Computed values

At the rev-vdW-DF2 level, adsorbed CH2CHCH on Rh(111) shows a d(C_ads–Rh_surf), shortest of 2.03 angstrom, a r_max(C–H), adsorbate-internal bonds of 1.10 angstrom and a length of the longest C-C bond within the adsorbed species of 1.46 angstrom.